Task: estimate the HSE06 hybrid DFT result for Cl migration by the vacancy mechanism in cubic Y2O3 (Ia-3) (path: the lowest for long-range travel, on O's site, paired with a vacancy of O, charge +1) (remark: a change of spin could lower the barrier; a rival form or path lies close; not checked against measurements).
Answer: volume of migration, defined as +∂Em/∂p 2.0 Å^3, rate of change of the diffusion barrier with equibiaxial tensile strain in the (001) plane, lowest value over orientations -88 meV/%, biaxial strain sensitivity of the activation energy for migration, (001) plane, tension positive, signed maximum over orientations 50 meV/%, minimum strain derivative of the migration barrier over orientations, uniaxial stress along [110] (tensile strain positive) -98 meV/% and (∂Em/∂ε)_max over orientations, uniaxial stress along [110], tension positive 83 meV/%

Q: What does HSE06 hybrid DFT give for chlorine interstitial migration in zinc blende ZnS (path: the lowest for long-range travel, charge +1) (remark: a rival form or path lies close; not checked against measurements)?
A: The volume of migration, defined as +∂Em/∂p is -0.7 Å^3, the rate of change of the diffusion barrier with equibiaxial tensile strain in the (001) plane, lowest value over orientations is -25 meV/%, the biaxial strain sensitivity of the activation energy for migration, (001) plane, tension positive, signed maximum over orientations is 58 meV/%, the minimum strain derivative of the migration barrier over orientations, uniaxial stress along [110] (tensile strain positive) is -13 meV/% and the (∂Em/∂ε)_max over orientations, uniaxial stress along [110], tension positive is 33 meV/%.

Q: What does DFT (PBEsol) give for vanadium interstitial migration in cubic GaAs (path: the lowest for long-range travel, charge +2) (remark: the same calculation in r2SCAN missed its lab check)?
A: The volume of migration, defined as +∂Em/∂p is 11.2 Å^3, the rate of change of the diffusion barrier with equibiaxial tensile strain in the (001) plane, lowest value over orientations is -53 meV/%, the biaxial strain sensitivity of the activation energy for migration, (001) plane, tension positive, signed maximum over orientations is -53 meV/%, the minimum strain derivative of the migration barrier over orientations, uniaxial stress along [110] (tensile strain positive) is -32 meV/% and the (∂Em/∂ε)_max over orientations, uniaxial stress along [110], tension positive is -20 meV/%.